Relaxed structures from a DFT study of the aqueous equilibrium [Pd(CH3N5)(OH)(H2O)2]⁺ + CH2N5⁻ ⇌ [Pd(CH2N5)(CH3N5)(OH)(H2O)] + H2O; ligand, in any protonation state: 5-aminotetrazolate

They can include metastable forms and fragments. Learned potentials proposed many of the starting structures.

A dissolved species (2 C, 8 H, 10 N, 2 O and 1 Pd atoms, singlet), relaxed in B3LYP-D4 in a continuum of water:
23
pbc="F F F"
Pd -0.389 -0.308 -0.027
N 2.352 1.261 -1.497
C 1.812 0.221 -2.124
N 0.757 -0.502 -1.701
N 0.505 -1.448 -2.634
N 1.333 -1.352 -3.598
N 2.16 -0.321 -3.31
H 2.038 1.378 -0.517
H 3.222 1.661 -1.835
N -0.797 1.617 2.93
C -1.637 0.573 2.687
N -1.593 -0.198 1.582
N -2.629 -1.062 1.681
N -3.255 -0.826 2.787
N -2.669 0.189 3.452
H 0.064 1.59 2.375
H -0.71 1.904 3.9
O -1.935 -1.422 -0.907
O 1.009 0.824 0.85
H 2.917 -0.053 -3.941
H -2.499 -1.699 -0.144
H -1.628 -2.229 -1.356
H 1.572 0.206 1.344

A dissolved species (2 C, 8 H, 10 N, 2 O and 1 Pd atoms, singlet), relaxed in B3LYP-D4 in a continuum of water:
23
pbc="F F F"
Pd -0.039 -0.099 -1.259
N 2.67 -2.289 2.667
C 1.772 -1.469 2.045
N 1.574 -1.419 0.723
N 0.57 -0.539 0.59
N 0.184 -0.078 1.744
N 0.918 -0.646 2.693
H 3.447 -2.613 2.097
H 2.934 -2.014 3.61
N -2.473 0.97 1.284
C -2.249 1.671 0.139
N -1.338 1.371 -0.813
N -1.514 2.285 -1.803
N -2.469 3.081 -1.46
N -2.953 2.743 -0.254
H -3.06 1.456 1.957
H -1.634 0.541 1.69
O 1.254 -1.612 -1.864
O -0.555 0.29 -3.237
H 1.729 -1.845 -1.019
H 1.928 -1.301 -2.495
H 0.214 0.303 -3.834
H -0.91 1.215 -3.202

A dissolved species (2 C, 8 H, 10 N, 2 O and 1 Pd atoms, singlet), relaxed in B3LYP-D4 in a continuum of water:
23
pbc="F F F"
Pd -0.001 0.001 0
N 0.492 0.342 3.418
C -0.511 -0.424 3.005
N -0.851 -0.672 1.724
N -1.905 -1.518 1.739
N -2.234 -1.805 2.936
N -1.382 -1.138 3.75
H 0.59 0.558 4.405
H 0.933 0.923 2.677
N -0.489 -0.346 -3.419
C 0.511 0.423 -3.005
N 0.849 0.674 -1.724
N 1.902 1.522 -1.738
N 2.231 1.808 -2.936
N 1.382 1.138 -3.749
H -0.93 -0.927 -2.677
H -0.585 -0.564 -4.406
O -0.949 -1.464 -1.031
O 0.948 1.465 1.031
H -1.453 -1.208 4.765
H 1.455 1.207 -4.765
H -1.657 -1.803 -0.462
H 1.653 1.806 0.46

A dissolved species (2 C, 8 H, 10 N, 2 O and 1 Pd atoms, singlet), relaxed in B3LYP-D4 in a continuum of water:
23
pbc="F F F"
Pd 0.025 -0.195 -0.039
N 2.228 -2.817 -0.688
C 1.093 -3.088 -0.051
N 0.132 -2.205 0.286
N -0.836 -2.883 0.945
N -0.532 -4.117 1.034
N 0.666 -4.277 0.424
H 2.825 -3.577 -0.999
H 2.281 -1.882 -1.121
N -1.525 4.841 0.372
C -0.845 3.74 -0.079
N -1.052 2.489 0.351
N -0.126 1.78 -0.311
N 0.596 2.531 -1.09
N 0.169 3.787 -0.97
H -1.501 5.646 -0.248
H -2.445 4.658 0.763
O 1.397 -0.345 -1.463
O -1.409 0.052 1.485
H 1.114 -5.191 0.365
H 1.638 0.561 -1.713
H -2.2 -0.502 1.373
H -1.692 0.993 1.374

A dissolved species with 12 outer waters (2 C, 32 H, 10 N, 14 O and 1 Pd atoms, singlet), relaxed in B3LYP-D4 in a continuum of water:
59
pbc="F F F"
Pd -0.255 -0.674 1.495
N 1.73 -3.29 0.356
C 0.528 -3.583 0.846
N -0.388 -2.709 1.315
N -1.453 -3.435 1.728
N -1.243 -4.68 1.549
N -0.018 -4.807 1.005
H 2.281 -4.027 -0.094
H 1.829 -2.303 0.075
N -1.419 4.231 3.089
C -0.81 3.23 2.387
N -1.041 1.924 2.562
N -0.198 1.333 1.705
N 0.511 2.208 1.056
N 0.154 3.425 1.462
H -1.381 5.152 2.659
H -2.326 4.002 3.487
O 1.014 -0.657 -0.046
O -1.58 -0.642 3.108
H 0.392 -5.742 0.743
H 1.762 -0.06 0.161
H -2.478 -1.027 2.857
H -1.715 0.325 3.256
O -0.216 0.525 -2.026
H -0.687 -0.164 -2.518
H 0.246 0.052 -1.259
O -0.254 4.924 -0.892
H -0.003 4.538 -0.021
H 0.545 4.816 -1.461
O 3.098 1.274 0.393
H 2.265 1.784 0.497
H 3.407 1.437 -0.528
O -3.616 2.137 0.328
H -2.956 2.404 -0.37
H -4.411 2.655 0.133
O 1.888 4.535 -2.605
H 2.746 4.538 -2.154
H 1.775 3.609 -2.926
O 1.588 1.929 -3.451
H 1.464 1.757 -4.396
H 0.905 1.384 -2.975
O 4.017 1.625 -2.216
H 3.183 1.672 -2.743
H 4.448 0.805 -2.501
O 1.263 -7.098 0.266
H 2.004 -6.659 -0.214
H 0.806 -7.635 -0.399
O -3.758 -1.855 2.29
H -3.15 -2.589 2.056
H -3.934 -1.393 1.431
O -1.835 2.747 -1.596
H -1.259 3.518 -1.375
H -1.232 1.976 -1.702
O 3.232 -5.538 -0.879
H 4.141 -5.703 -0.584
H 3.284 -5.524 -1.849
O -4.053 -0.521 -0.067
H -3.926 0.454 0.067
H -4.91 -0.606 -0.512

A dissolved species with 12 outer waters (2 C, 32 H, 10 N, 14 O and 1 Pd atoms, singlet), relaxed in B3LYP-D4 in a continuum of water:
59
pbc="F F F"
Pd -0.244 -0.263 -0.676
N 1.768 1.361 -3.036
C 1.806 0.031 -2.934
N 1.049 -0.757 -2.151
N 1.384 -2.041 -2.423
N 2.297 -2.077 -3.315
N 2.583 -0.805 -3.652
H 1.3 1.877 -2.295
H 2.553 1.838 -3.501
N -0.308 0.927 2.676
C -1.435 0.455 2.108
N -1.567 0.112 0.806
N -2.855 -0.261 0.636
N -3.464 -0.153 1.764
N -2.622 0.29 2.717
H 0.547 0.811 2.126
H -0.267 0.977 3.696
O -1.839 -1.061 -1.766
O 1.264 0.508 0.384
H 3.351 -0.543 -4.326
H -2.615 -0.953 -1.171
H -1.657 -2.052 -1.805
H 2.059 -0.007 0.177
O -2.846 -0.47 5.328
H -2.417 -1.34 5.341
H -2.807 -0.183 4.367
O -0.548 1.141 5.69
H 0.099 0.659 6.225
H -1.352 0.575 5.698
O 4.185 2.621 -4.006
H 4.357 2.842 -3.057
H 4.168 3.474 -4.497
O -3.765 -4.048 2.037
H -4.395 -3.31 2.25
H -4.236 -4.603 1.397
O 4.536 0.23 -5.238
H 4.53 1.123 -4.808
H 5.427 -0.124 -5.089
O -1.02 -3.568 -1.638
H -0.096 -3.318 -1.842
H -1.068 -3.603 -0.65
O 4.112 5.025 -5.39
H 4.789 5.095 -6.081
H 3.273 5.158 -5.86
O -1.251 -3.432 1.108
H -1.089 -2.493 1.291
H -2.172 -3.602 1.43
O -5.5 -1.326 5.326
H -4.568 -1.013 5.417
H -5.563 -2.095 5.913
O 4.402 3.167 -1.319
H 3.491 3.078 -0.937
H 4.944 2.532 -0.828
O -5.434 -1.959 2.598
H -4.845 -1.236 2.268
H -5.503 -1.792 3.566
O 1.84 2.97 -0.369
H 1.629 3.566 0.365
H 1.606 2.047 -0.044
